Calculated properties

formula & space group & method & bulk modulus [GPa] & measured \\
\hline
CsCl-type HfCo & - & r²SCAN & 151 & - \\
CaAuGa & Pnma & r²SCAN & 72 & - \\
Cd4TeS3 & P-43m & r²SCAN & 54 & - \\
LaYO3 (lanthanum yttrium oxide) & Ibca & r²SCAN & 133 & - \\
ZrTiC & C2/m & r²SCAN & 128 & - \\
HfSnO4 & P2/c & r²SCAN & 198 & - \\
MgZr4O9 & C2/m & r²SCAN & 171 & - \\
CaHg3 & P63/mmc & r²SCAN & 44 & - \\
MgTa2Ni9 & P4/mmm & r²SCAN & 204 & - \\
WAlSi & P3212 & r²SCAN & 206 & - \\
Lu3Rh2In3 & P-62m & r²SCAN & 93 & - \\
Sc4ZrO & C2/c & r²SCAN & 84 & - \\
CaPt4Ga2 & I4/mmm & r²SCAN & 159 & - \\
2H-tungsten diselenide & - & r2SCAN+rVV10 & 52 & bulk modulus = 72 GPa \\
Li4Hg3Sb & I4/mmm & r2SCAN+rVV10 & 34 & - \\
Ba6SbP3 & I-42d & r²SCAN & 27 & - \\
CrGe2 & I4/mmm & PBEsol & 163 & - \\
RaCu2O2 & I41/amd & r²SCAN & 73 & - \\
CuGa3As2Te2 & P-4m2 & r²SCAN & 65 & - \\
chalcopyrite BeSnAs2 & I-42d & r2SCAN+rVV10 & 70 & - \\
YZr4N4 & I4/m & r²SCAN & 199 & - \\
Ni2ZrGe & P63/mmc & r²SCAN & 176 & - \\
Hf2CN & P4/mmm & r²SCAN & 266 & - \\
Ti5Si2Sb2 & Cmce & r2SCAN+rVV10 & 126 & - \\
tetragonal silicon disulfide & I-42d & r²SCAN & 30 & - \\
AcNi5Si3 & Cmcm & r²SCAN & 155 & - \\
Zr2CuAl5 & Pbam & r²SCAN & 116 & - \\
ZrNi2Si3 & I4/mmm & r²SCAN & 173 & - \\
Y4PuSe5 & Immm & r²SCAN & 80 & - \\
Y5Zr3N8 & R-3m & r²SCAN & 204 & - \\
SrPd2P2 & I4/mmm & r2SCAN+rVV10 & 118 & - \\
Pt3Al & Pm-3m & r²SCAN & 248 & - \\